{"compound": "ordered Ga0.125Al0.875N", "space_group": "Cm", "system": "interstitial N, Δμ at the growth limit of lowest defect ΔHf", "method": "r2SCAN with HSE06 band edges", "energy of formation for net charge +2 with the electron chemical potential at the VBM [eV]": 3.00, "energy of formation for net charge 0 with the electron chemical potential at the VBM [eV]": 5.94, "energy of formation for net charge -1 with the electron chemical potential at the VBM [eV]": 8.68, "energy of formation for net charge -2 with the electron chemical potential at the VBM [eV]": 14.57, "energy of formation for net charge -3 with the electron chemical potential at the VBM [eV]": 18.84}